DFT results

H/Si(111) (H-capped everywhere but the reacting site), band of the Si-H stretch of SiH3 bonded to Si (one mode per cell) at the reacting site after the step Si2H6(g) → Si2H5* + H* (at two neighbouring top atoms (bare Si and bare Si)), 1.2 nm² cell by r2SCAN+rVV10 (remark: the product may have lower forms) => mean internuclear distance r of the bonds taking part in the stretch 1.484 angstrom, Cartesian interatomic force constant along the bond 16.7 eV/Å²
single He atom inserted into amorphous TiN, in one cell, at the highest saddle of the easiest endless path, with nearby atoms N 1.96, N 2.01, N 2.13, Ti 2.14, Ti 2.16, Ti 2.17 Å away by r2SCAN (remark: a learned potential made the glass) => Bader atomic charge q(He) -0.09 e, approximate partial volume of He 7.4 Å3, displacement of the most displaced host atom (N) 0.47 angstrom
amorphous In-Ga-Zn oxide (In:Ga:Zn = 2:3:1), Ga atom (bonded to 5 O; 3.64 Å from the defect) at an O vacancy (charge 0; the missing O was bonded to 1 In, 2 Ga and 1 Zn; nearest metals In at 1.6 Å, Ga at 1.7 Å, Ga at 2.3 Å, Zn at 2.8 Å and Ga at 3.4 Å) by HSE06 on r2SCAN geometries (remark: such values missed their lab check; a learned potential made the glass) => quadrupole interaction constant C_Q of the ⁷¹Ga nucleus 10.0 MHz
bixbyite In2O3 in Ia-3, Na on In's site, on the In site with 6 O neighbours at a mean 2.19 Å, net spin 1 μB at charge +1 and 0 μB at charge 0 by DD-r2SCAN + one-dimensional multiphonon theory with HSE06 coupling (remark: the same atoms are lower as another defect; the carrier changes its orbital on the way; the host also self-traps holes; from an extrapolated curve; near or past the s-wave limit, so it only shows fast capture; such values missed their lab check badly, and real capture can be far faster) => direct NMP hole capture cross section, 300 K, charge state 0 1.3e-14 cm²